| compound | symmetry | case | theory | remark | result |
|---|---|---|---|---|---|
| a-Ga-Zn-O (cation ratio Ga:Zn = 5:1) | - | Ga atom (bonded to 6 O; 3.35 Å from the defect) at interstitial H (charge -1; as H on metal; nearest metals Ga at 1.5 Å, Zn at 2.2 Å, Ga at 2.7 Å, Ga at 3.0 Å and Ga at 3.3 Å) | DFT-r2SCAN | not checked against measurements; a learned potential made the glass; usually not the lowest form at this charge; includes a lasting rearrangement of the glass; without the cell's charged background, about 0.2 eV higher per unit of positive charge; with the core hole its sign may differ | initial-state Ga 1s binding energy relative to the average for gallium in the defect-free film -0.12 eV; initial-state gallium 1s core-electron binding energy minus that of the same atom without the defect 0.10 eV |
| wurtzite AlN | - | mercury on the aluminum site, charge 0, spin 1/2, about C3v symmetry, nucleus: Al with 4 N at 1.87 to 1.89 Å, 1.89 Å from the atom with the most spin, mean of 3 alike | DFT-HSE06 | the isotropic part lacks core polarization | ²⁷Al principal hyperfine constant Aii (smallest in magnitude) -19.2 MHz; aluminum-27 A-tensor principal value ranked second by magnitude -21.0 MHz; ²⁷Al principal hyperfine constant Aii (largest in magnitude) -21.3 MHz |
| ordered Ga0.5Al0.5Sb | P-4m2, No. 115 | interstitial arsenic, atomically ordered alloy | r2SCAN+rVV10 with HSE06 band edges | a lower state may be missing; a charge may not be stable | zero-phonon line for hole capture in charge state -1 0.55 eV; Franck-Condon shift dFC for capture of a hole by a center of charge -1 0.13 eV; average phonon energy ⟨ħω⟩ for hole trapping at a defect of charge -1 22 meV; lower bound on the Huang–Rhys factor S for hole capture in charge state -1 5.7; crossing-point barrier for nonradiative multiphonon hole capture by the center in charge state -1 0.36 eV; PL band width W(300 K) for hole capture by the -1 state 0.20 eV |
| γ-InSe (R3m) with P on 6.25% of the Se sites (1.1×10²¹ cm⁻³) | - | bulk layered crystal, periodic array of neutral dopants, site beside 3 In (in its layer's lower half, along z), at the undoped r2SCAN+rVV10 lattice, site symmetry 3m, no spin-orbit coupling | HSE06 on r2SCAN+rVV10 geometries | this method missed its lab check; another form is close in energy, and other methods may prefer it | conductivity effective mass along c for the undoped host with rigid bands at the same hole concentration 0.317 mₑ; optical effective mass in the plane normal to c of the pure host with the Fermi level rigidly shifted to give the same hole density 1.31 mₑ |
| cubic BN | - | interstitial hydrogen next to beryllium on the boron site, charge 0, atom: N with 1 H at 1.02 Å and 3 B at 1.56 to 1.57 Å, 1.0 Å from the defect | r2SCAN ΔSCF | such values missed their lab check | N 1s core-electron binding energy shift (ΔCEBE) relative to the pristine lattice 0.78 eV; initial-state contribution to the N 1s core-level shift relative to the perfect crystal 0.74 eV; final-state contribution to the N 1s core-level shift relative to the perfect crystal 0.04 eV |
| wurtzite ZnO | - | osmium on the zinc site, M_tot = 2 μ_B at q = +2, M_tot = 3 μ_B at q = +1, metastable state at q = +2 | DD-r2SCAN | the spin is unsure | mass-weighted structural difference ΔQ = (Σ mi ΔR_i²)^½ between charge states +2 and +1 4.65 amu^½ Å; maximum atomic displacement between charge states +2 and +1 0.25 Å |
| amorphous In-Ga-Zn oxide (In:Ga:Zn = 1:1:2) | - | O atom (bonded to 1 In, 1 Ga and 1 Zn; 2.98 Å from the defect) at interstitial H (charge -1; as H on metal; nearest metals Ga at 1.6 Å, In at 2.2 Å, Zn at 2.6 Å, Zn at 2.7 Å and Ga at 3.6 Å) | HSE06 on r2SCAN geometries | such values missed their lab check; a learned potential made the glass; usually not the lowest form at this charge; includes a lasting rearrangement of the glass | C_Q(¹⁷O) 6.06 MHz |
| amorphous HfO2 on amorphous In3GaZn2O8 | - | In atom (bonded to 6 O at 2.14 to 2.37 Å; 2.9 Å from the defect's centre; 2.0 Å into the amorphous In3GaZn2O8 from the interface) at an O vacancy with added H (charge +3; 1.1 Å into the amorphous In3GaZn2O8 from the interface) in a stack | PBEsol ΔSCF on HSE06 geometries | atoms' shifts narrowly missed their lab check; one small model of the interface; includes a wider rearrangement of the stack; atoms move off their sites; the passivant doesn't stay bonded at the defect | In 3d CLS vs. mean BE inside defect-free a-In3GaZn2O8 0.74 eV; In 3d initial-state shift with respect to the average binding energy in the interior of the amorphous In3GaZn2O8 without the defect 0.78 eV; In 3d CLS, screening part (ref. mean line inside defect-free a-In3GaZn2O8) -0.04 eV |
| In2O3 with an amorphous structure | - | In atom (with a share of the trapped electrons; neighbours O at 2.07, 2.10, 2.17 and 2.27 Å; nearest metal In at 2.78 Å; 2.5 Å from the defect) at interstitial H (charge -1; as a hydroxyl; nearest metals In at 2.5 Å, In at 2.6 Å, In at 2.7 Å, In at 2.9 Å and In at 3.0 Å) | LAK ΔSCF on r2SCAN geometries | not checked against measurements; a learned potential made the glass; it may ionize in a larger cell; metals trap two of the electrons, and in HSE06 such forms are almost never as stable as charge +1; without the cell's charged background, about 0.2 eV higher per unit of positive charge | In 3d core-level shift (CLS) from the mean In binding energy in the pristine film -0.32 eV |
| amorphous In-Ga-Zn oxide (In:Ga:Zn = 2:1:3) | - | O atom (bonded to 1 In and 3 Zn; 2.95 Å from the defect) at interstitial H (charge -1; as H on metal; nearest metals Zn at 1.7 Å, Zn at 1.7 Å, Zn at 2.5 Å, Zn at 2.7 Å and In at 3.0 Å) | LAK on r2SCAN geometries | such values missed their lab check; a learned potential made the glass; usually not the lowest form at this charge; includes a lasting rearrangement of the glass | C_Q(¹⁷O) 3.22 MHz |
| adsorbed AlF2I on Al-terminated Ni2Al3(10-11) | - | - | rev-vdW-DF2 | - | vibrational zero-point energy change accompanying adsorption 0.01 eV; adsorbate net charge from Bader charge analysis -1.31 e; work function shift on adsorption at 1 adsorbate per 1.21 nm² 0.76 eV; highest harmonic vibrational frequency of the adsorbate 796 cm⁻¹ |
| β-Si3N4(0001) slab covered with 6.0 Cl/nm² and 6.0 NH/nm² | - | etch step (*N)SiCl3 + HCl(g) + H2O(g) → *NH + H2O(g) + SiCl4(g) (HCl breaking the last Si-N back bond, with H2O as the proton's relay; once the site has reacted with 2 HCl), in-plane cell area of 1.50 nm² | HSE06-D3(BJ)//r2SCAN+rVV10 with a CCSD(T) cluster correction | not checked against measurements; includes the strain of a crowded layer | co-adsorption energy of the two reactant molecules (negative if bound) -0.56 eV; relative energy of the separated products (separated reactants = 0) -0.87 eV; relative energy of the adsorbed product state (separated reactants = 0) -1.72 eV; energy to remove the two co-adsorbed product molecules to the gas phase 0.85 eV |
| gaseous ReS3 | - | name: rhenium trisulfide | G0W0@ωB97X-D3(BJ)//ωB97X-D3(BJ) | not checked against measurements | BE of occupied level 1 (levels counted from the highest, degeneracies grouped) 9.4 eV; BE of occupied level 2 (levels counted from the highest, degeneracies grouped) 9.8 eV; BE of occupied level 3 (levels counted from the highest, degeneracies grouped) 10.5 eV; BE of occupied level 4 (levels counted from the highest, degeneracies grouped) 10.7 eV; BE of occupied level 5 (levels counted from the highest, degeneracies grouped) 11.1 eV; BE of occupied level 6 (levels counted from the highest, degeneracies grouped) 11.9 eV |
| clean GaAs(110) | - | reaction Si2H6(g) → SiH3* + SiH3* (dissociative adsorption; SiH3 goes to the Ga atom and SiH3 to the As atom) at two top atoms that face each other across a trough (bare Ga and bare As), 1.35 nm² cell | rev-vdW-DF2//r2SCAN+rVV10 | r2SCAN+rVV10 missed its lab check on barriers | activation barrier relative to the adsorbed state 1.58 eV; transition-state energy relative to the separated reactants 1.07 eV; ΔE‡_rev 1.34 eV; effective energy barrier (largest climb from any state to any later state on the path) 1.58 eV |
| the gas-phase abstraction IrCl(CO)3 + CH3 → Ir(CO)3 + CH3Cl | - | - | ωB97X-D3(BJ) | - | internuclear separation of the reacting Ir–Cl bond in the first reactant 2.33 Å; BO_Mayer(Ir–Cl) of the reacting bond in reactant 1 0.75; Ir partial charge in the first reactant (Hirshfeld scheme) 0.00 e |
| C on O's site with added H near the interface of amorphous HfO2 on amorphous InGaZnO4 | - | 0.9 Å into the amorphous InGaZnO4 from interface 1 | DFT-HSE06 | one site in one model; includes a wider rearrangement of the stack; its depth differs with its charge; the passivant doesn't stay bonded at the defect; not checked against measurements | energy required to remove the H atom to a free atom, with the Fermi level at the VBM of amorphous InGaZnO4 5.16 eV; binding energy with respect to atomic H (positive = exothermic binding) at EF = EV + Eg/2 of amorphous InGaZnO4 3.85 eV |
| clean Ru(0001) | - | band of the bend of CH bonded to two C and Ru (the 3rd highest in wavenumber of 7 such; 2 modes per cell) at the reacting site after the step RuCp2 → Ru(C5H5)* + C5H5*, simulation cell of 1.0 nm² | DFT-PBEsol | such values missed their lab check in r2SCAN+rVV10; the product may have lower forms | intensity-weighted band center in the harmonic approximation 1205 cm⁻¹ |
| a-Ga-Zn-O (cation ratio Ga:Zn = 1:1) | - | O atom (bonded to 2 Ga and 2 Zn; 3.61 Å from the defect) at interstitial H (charge +1; as a hydroxyl; nearest metals Ga at 2.4 Å, Zn at 2.6 Å, Zn at 2.6 Å, Ga at 2.6 Å and Zn at 2.7 Å) | LAK on r2SCAN geometries | such values missed their lab check; a learned potential made the glass | C_Q(¹⁷O) 4.50 MHz |
| amorphous In-Ga oxide (In:Ga = 2:1) | - | metal atom (of those within 4 Å) whose 1s level changes most at an O vacancy (charge +2) | HSE06 ΔSCF on r2SCAN geometries | not checked against measurements; a learned potential made the glass; without the cell's charged background, about 0.2 eV higher per unit of positive charge; some sites aren't minima in HSE06; some sites include a lasting rearrangement of the glass | Ga 2p ⟨ΔEb⟩ over 14 Ga sites (zero at the mean Ga binding energy of the film without defects) 0.27 eV; Ga 2p XPS binding-energy shift from the element's average in the defect-free film (lowest of 14 sites occupied by Ga) -0.19 eV; Ga 2p binding energy minus its mean over Ga atoms in the defect-free film, highest of 14 sites where the atom in question is Ga 0.70 eV |
| gaseous Te(NH2)(NHtBu) | - | name: amido(tert-butylamido)tellurium | binary-encounter-Bethe (BEB) theory on Hartree-Fock orbitals with an ωB97M-V threshold | not checked against measurements | total electron impact ionisation cross-section at 70 eV 20.0 Å²; total electron impact ionisation cross-section at 100 eV 19.3 Å²; total electron impact ionisation cross-section at 200 eV 15.1 Å²; total electron impact ionisation cross-section at 500 eV 8.77 Å²; total electron impact ionisation cross-section at 1000 eV 5.29 Å² |
| Br-adsorbed InP(110) (θ = 10.9 Br/nm², initially adsorbate-free surface) | - | removal of one surface atom as InBr3(g), cell area 1.47 nm² | r2SCAN+rVV10 | not checked against measurements; a rebuilt layer, which a real surface needn't reach; an upper bound | energy of removal at the most favourable site found, using surface ligands where any are needed 2.30 eV |
| Mg monomer at a close-packed step on V(110) | - | - | transition-state theory on RPBE with PBEsol's prefactor | the same calculation in r2SCAN+rVV10 missed its lab check on barriers; only a scale, as the barrier is under 3 kT | single-path rate of terrace migration by hopping at 25 °C 3.1e+11 s⁻¹; single-path rate of terrace migration by hopping at 100 °C 4.4e+11 s⁻¹; single-path rate of terrace migration by hopping at 250 °C 6.3e+11 s⁻¹; single-path rate of terrace migration by hopping at 400 °C 7.8e+11 s⁻¹ |
| amorphous In-Ga-Zn oxide (In:Ga:Zn = 3:1:1) | - | O atom (bonded to 4 In at 2.23 to 2.30 Å), defect-free, quenched sample 7 | r2SCAN with semicore states | such values missed their lab check; a learned potential made the glass | C_Q(¹⁷O) 2.55 MHz |
| amorphous InGaZnO4 surface model (OH coverage = 6.9 nm⁻²) | - | band of the bend of OH bonded to In and Zn (mixed with the Ga-O stretch of O bonded to Ga and Si; the lower in wavenumber of 2 such; one mode per cell) at the reacting site after the step O-H* + O-SiH2(NHtBu)* → (O)2SiH2* + tBuNH2 (earlier: SiH2(NHtBu)2 binds at O-H and loses NHtBu as tBuNH2), simulation cell of 1.2 nm² | r2SCAN+rVV10 | one small patch, and a learned potential made the glass; the product may have lower forms; less sure, as it couples to atoms that were held | assigned motion's contribution to the vibrational band 36 % |
| GaSb:B (F-43m, N_B = 5.5×10²⁰ cm⁻³, 3.12% of Ga sites) | - | non-SOC calculation, ordered array of charge-neutral dopants, undoped r2SCAN+rVV10 cell parameters | LAK on r2SCAN geometries | not checked against measurements | dopant-induced shift of the lowest CBM sublevel -0.179 eV; unfolded spectral weight of the lowest component of the split conduction band minimum 65 %; doping-induced shift of the second-lowest level of the split conduction band edge 0.100 eV; spectral weight of the first excited sublevel of the split conduction band minimum (CBM) 32 % |
| the reaction W(CH3)Cl5* → WCl5* + CH3* on W(110) | - | - | harmonic transition-state theory on r2SCAN+rVV10//rev-vdW-DF2 | the same calculation in rev-vdW-DF2 missed its lab check on barriers; the path may rise further; the barrier may be far too high, as the path may not begin at the reactant's lowest pose; only an estimate, as no saddle converged | log10 of the forward rate coefficient in s⁻¹ at 200 °C 10.7; log10 of the forward rate coefficient in s⁻¹ at 300 °C 11.3; log10 of the forward rate coefficient in s⁻¹ at 400 °C 11.7; base-10 logarithm of the per-site reverse rate constant in s⁻¹ at 300 °C and unit coverages -19.7 |
| amorphous-phase CaMgSi2O6 | - | reaction Mg-O + NH3 → Mg-NH2 + H-O of one molecule with one Mg-O bond, typical site, 1.99 Å Mg–O bond between the attacked Mg (bonded to 5 O) and the leaving O (bonded to 1 Si, 1 Mg and 1 Ca, at 101° and 114° to the bond) | transition-state theory on r2SCAN+rVV10 | not checked against measurements; a learned potential made the glass; other bonds change too; includes the molecule's move from another atom, where it may react more easily; the product is barely a minimum; no tunnelling or back reaction | log10 of the frequency factor in s⁻¹ at 25 °C, zero-point term included 14.1; log10 of the frequency factor in s⁻¹ at 400 °C, zero-point term included 13.1; log10 of the frequency factor in s⁻¹ at 900 °C, zero-point term included 12.8 |
| a shorted capacitor of wurtzite AlN (0001) between Pt(111) electrodes | - | 8 cation planes thick, fcc Pt strained to fit the film, single domain, with 1/3 F added for each outermost cation at its top interface, polarized away from the top interface, planes counted from the interface that the polarization points away from | r2SCAN+rVV10 | not checked against measurements; an interface reacted | cation–anion polar displacement along the film normal in cation plane 1 1.03 Å; cation–anion polar displacement along the film normal in cation plane 2 0.59 Å; cation–anion polar displacement along the film normal in cation plane 3 0.59 Å; cation–anion polar displacement along the film normal in cation plane 4 0.59 Å; cation–anion polar displacement along the film normal in cation plane 5 0.59 Å; cation–anion polar displacement along the film normal in cation plane 6 0.59 Å |
| a-Ga-Zn-O (cation ratio Ga:Zn = 2:1) | - | O atom (bonded to 3 Ga; 3.93 Å from the defect) at an O vacancy (charge 0; the missing O was bonded to 2 Ga and 1 Zn; nearest metals Ga at 1.4 Å, Ga at 1.7 Å, Zn at 2.1 Å, Ga at 3.5 Å and Ga at 3.8 Å) | HSE06 on r2SCAN geometries | such values missed their lab check; a learned potential made the glass | C_Q(¹⁷O) 5.75 MHz |
| (100) silicon substrate, originally bare with buckled dimers in a p(2×2) pattern, that has taken up 1.7 × 10¹⁴ HCl/cm² | - | recoil ejection of SiCl from the surface, recoil: 9.443 eV to whole SiCl, direction: outward normal, Si-Si bonds to surface: 3, depth of group's Si below highest atom: 1.94 Å, cell: 1.18 nm², temperature: 0 K, one trajectory | r2SCAN molecular dynamics | - | spin magnetic moment within the atom-centered spheres of the SiCl at 124 fs into the trajectory 0.19 μ_B; spin magnetic moment within the atom-centered spheres of the SiCl at 168 fs into the trajectory 0.28 μ_B |
| HfO2 | Pca21, No. 29 | yttrium on the hafnium site next to carbon on the oxygen site, charge 0, spin 1/2, on the O site with 4 Hf at a mean 2.18 Å, about C1 symmetry, nucleus: Hf with 6 O at 2.03 to 2.23 Å and 1 C at 2.21 Å, 2.21 Å from the atom with the most spin | DFT-HSE06 | the electron may be partly the host's own; the isotropic part lacks core polarization | smallest-magnitude principal value of the ¹⁷⁷Hf hyperfine tensor -9.57 MHz; hafnium-177 hyperfine interaction tensor eigenvalue with the middle absolute value -10.8 MHz; principal component of A(¹⁷⁷Hf) with the largest absolute value -11.8 MHz |
| second transition state in the aqueous cleavage of the Ti-N bond of Ti(NH2)3-NHTi(NH2)3 (a cluster model of a nitrogen-rich nitride of Ti) by H3PO4 | - | 3 further explicit waters, etchant at 1 mol/L, a path on which the metal first binds the new group; at this point: Ti-O forms and Ti-N breaks | B3LYP-D4/C-PCM | - | length of the Ti–N bond to the leaving group 3.299 Å; modulus of the imaginary frequency ωi 76 cm⁻¹ |